Calculated properties

Ti on Zn's site in ZnInGaO4 [R3m] (ordered model, charge +2, no free-carrier scattering, averaged over directions) was studied in r2SCAN + T-matrix and Boltzmann transport (remark: this method missed its lab check on dopants that give free carriers; the defect's scattering is probably a little low; the real, disordered material conducts heat much less well), where its lattice heat conductivity for 1 × 10¹⁷ defects per cubic centimetre at 300 K equals 24.8 W/(m·K), its κ_lat(300 K) at a defect concentration of 1×10¹⁸ cm⁻³ equals 24.7 W/(m·K), its lattice thermal conductivity κl (300 K, 1e19 defects/cm³) equals 24.3 W/(m·K), its κL at 300 K with 1 × 10²⁰ defects/cm³ equals 21.5 W/(m·K) and its lattice thermal conductivity (LTC) with 1 × 10^21 defects/cm^3 at T = 300 K equals 13.9 W/(m·K). Within rev-vdW-DF2//r2SCAN+rVV10, HNEt2 adsorbed on α-cristobalite SiO2(101) with 2.4 OSiMe3 and 2.4 OH per nm² (coverage 0.61 × 10¹⁴ cm⁻², molecular state) (remark: not checked against measurements; distant slab atoms move, so it may depend on the cell's size; one of several forms of this termination) is found to have an adsorbate binding energy Eb (more negative = stronger binding) of -0.77 eV.